DFT results

Al4BiSe5 in Amm2 | r2SCAN+rVV10 | first-step mass loss due to Se release: 55.5 %
CuBiP2Se6 in R-3 | r2SCAN+rVV10 | first-step mass loss due to Se release: 4.9 %
K2CuNbSe4 in Fddd, species: Se, start: crystal | DFT-r2SCAN | first-step mass loss due to Se release: 11.5 %
Sr4LiAsSe3 in P3m1 | DFT-r2SCAN | first-step mass loss due to Se release: 35.4 %